[r2SCAN+rVV10] Sr/Mo co-doped tetragonal HfO₂ (P42/nmc) with 6.25% Sr and 6.25% Mo on the cation sites, stress-free, one quasi-random Hf28Sr2Mo2O64 cell (remark: the tetragonal cell is distorted, and is tetragonal only on average): average Z*_Born(Sr) = 2.61 e, average Z*_Born(Hf) = 5.28 e, average Z*_Born(Mo) = 5.86 e, average Z*_Born(O) = -2.57 e